Calculated properties

1. As4Ba3Si2 (space group C2/c), at a temperature of 600 K: r²SCAN+rVV10 lattice thermal conductivity 0.75 W/(m K), isotopically pure lattice thermal conductivity 0.76 W/(m K), lattice thermal conductivity in 100 nm grains 0.64 W/(m K), lattice thermal diffusivity 0.56 mm²/s, isochoric heat capacity 1.35 MJ/(m³ K), heat capacity weighted anharmonic linewidth percent of frequency 4.1
2. F4PbPd (space group I4/mcm): r2SCAN meta-GGA (remark: without LO-TO splitting) highest zone-center phonon 495 cm-1
3. Cr3GaSe8Zn2 (space group R-3m): r2SCAN meta-GGA isochoric specific heat at 298 K 0.332 J/(g K)
4. Al2C2Ca (space group P-3m1): r2SCAN meta-GGA mean phonon frequency (Ca) 220 cm-1, mean phonon frequency (Al) 377 cm-1, mean phonon frequency (C) 539 cm-1
5. CoO7P2Sr (space group P21/c): r²SCAN+U rms displacement at 298 K (Sr, a) 0.079 Å, rms displacement at 298 K (Sr, b) 0.087 Å, rms displacement at 298 K (Sr, c) 0.093 Å, rms displacement at 298 K (Co, a) 0.086 Å, rms displacement at 298 K (Co, b) 0.078 Å, rms displacement at 298 K (Co, c) 0.080 Å
6. OPSbSr4 (space group I4mm): r²SCAN+rVV10 and r²SCAN (remark: signs depend on the cell's orientation) piezoelectric stress coefficient (e15) -0.07 C/m², piezoelectric stress coefficient (e31) -0.09 C/m², piezoelectric stress coefficient (e33) 0.62 C/m²
7. Rb2H7P3O9 (space group P-1), holes: HSE06 with spin–orbit coupling (remark: The holes are so heavy that they may hop rather than move in bands, which the calculation assumes) highest power factor over relaxation time (300 K) 4.5 ×10¹⁰ W/(m K² s), highest power factor over relaxation time (600 K) 3.9 ×10¹⁰ W/(m K² s), highest power factor over relaxation time (900 K) 3.4 ×10¹⁰ W/(m K² s)
8. MoB-type tungsten monoboride: r2SCAN meta-GGA thermal expansion at 300 K (a) 6.0 ppm/K, thermal expansion at 300 K (b) 6.0 ppm/K, thermal expansion at 300 K (c) 4.3 ppm/K [experiment: linear thermal expansion coefficient 6.9 10⁻⁶/K (293 to 2478 K, approximate)]